First-principles data

HSE06 on r2SCAN geometries gives an In atom (bonded to 5 O; 3.89 Å from the defect) at an O vacancy holding one H (charge -1; as H on metal; the missing O was bonded to 1 In and 3 Zn; nearest metals Zn at 1.7 Å, In at 2.0 Å, Zn at 2.3 Å, Zn at 3.1 Å and Zn at 3.2 Å) in amorphous InGaZnO4 of low density (4.75 g/cm³) (remark: such values missed their lab check, which had only other elements; a learned potential made the glass; it may ionize in a larger cell; metals trap two of the electrons, and in HSE06 such forms are almost never as stable as charge +1) a ¹¹⁵In quadrupole coupling C_Q (eQV_zz/h) of -113 MHz.